clean (0001) surface of ruthenium, reaction Co(iPr-amd)2 → C16H33CoN4* + H* (by C-H scission; Co(iPr-amd)2 = bis(N,N'-diisopropylacetamidinato)cobalt), in-plane cell area 1.57 nm², pressure of the gas 10 Pa by transition-state theory on r2SCAN+rVV10 (remark: this method missed its lab check on sticking probabilities) → log10 of the reverse rate constant in s⁻¹ (250 °C) 7.0, log10 of the reaction probability per collision (250 °C) 0.0
clean (110) surface of molybdenum, reaction MoCl5 → MoCl5* (between the inhibitors) at a full inhibitor layer of hexanethiol (bound by HexSH → C6H13S* + ½ H2; 5.9 per nm²), less one molecule per cell,, in-plane cell area 1.54 nm², pressure of the gas 10 Pa by transition-state theory on optB88-vdW//r2SCAN+rVV10 (remark: not checked against measurements; from a constrained structure, not a true saddle; its electronic state is in doubt; the inhibitors move aside, over an unknown barrier; the reference layer relaxed to a lower form; the top may be a constrained point on the way into the layer; with estimated vibrations) → log10 of the reverse rate constant in s⁻¹ (400 °C) -7.1
amorphous Al$_2$O$_3$ surface bearing 7.2 OH groups per nm², reaction O-H* + GaCl3 → O-GaCl2* + HCl, in-plane cell area 1.11 nm², pressure of the gas 10 Pa by transition-state theory on ωB97M-V//r2SCAN+rVV10 (remark: r2SCAN+rVV10 missed its lab check on sticking probabilities; one patch of a glass that a learned potential made; other bonds change too; the saddle covers only part of the step; the slab has a lower form) → log10 of the reverse rate constant in s⁻¹ (250 °C) 9.6
a-HfO$_2$ surface covered with fluorine at 6.7 atoms/nm², reaction F* + HfCl4 → Cl* + HfFCl3 at a full inhibitor layer of aniline (bound by aniline → aniline*; 3.3 per nm²), in-plane cell area 1.19 nm², pressure of the gas 10 Pa by transition-state theory on rev-vdW-DF2//r2SCAN+rVV10 (remark: not checked against measurements; from a constrained structure, not a true saddle; one patch of a glass that a learned potential made; the slab has a lower form; the top may be a constrained point on the way into the layer; with estimated vibrations) → log10 of the reverse rate constant in s⁻¹ (250 °C) 6.5, log10 of the reaction probability per collision (250 °C) -8.0